Computed values

According to r2SCAN meta-GGA, the Σ7 (321)[-111] symmetric tilt grain boundary in fcc Al (pulled along its normal at 0 K with the lateral lattice held, 52-site bicrystal 4.9 Å across at its narrowest with boundaries 14 Å apart, 450 eV cutoff, strain counted from the clean bicrystal's length) (remark: not fully relaxed) has a largest inscribed sphere radius at 18% strain, with atoms treated as points of 2.9 Å and a largest lateral slip between neighbouring atoms (at 18% strain) of 1.7 Å.
At the r2SCAN meta-GGA level, Si substituting for Mo at the Σ9 (114)[1-10] symmetric tilt grain boundary in bcc Mo (Si boundary coverage Γ = 1/(0.21 nm²), extension normal to the boundary at 0 K with the in-plane lattice clamped, bicrystal with 36 sites, least width 4.5 Å and 14 Å between adjacent boundaries, its length with clean boundaries defining zero strain) (remark: not fully relaxed) shows a largest inscribed sphere radius at 12% strain, with atoms treated as points of 2.5 Å and a largest lateral slip between neighbouring atoms (at 12% strain) of 0.2 Å.